Simulation summary

ZrSi (Cmmm); LDA; density of states within about 0.2 eV of the Fermi level: 0.446 states/eV per atom; mean Fermi velocity: 5.183 10⁵ m/s
SnCdSe2 (P4/mmm), on the lattice of SnGeSe2; GGA-PBE; density of states within about 0.2 eV of the Fermi level: 0.196 states/eV per atom; mean Fermi velocity: 7.076 10⁵ m/s
VSe2, free-standing 2D crystal; GGA-PBE (remark: doubtful); net magnetic moment: 0.20 μB per atom
SrZnF4 (Cmc2_1); r²SCAN; mean electron effective mass: 0.54 electron masses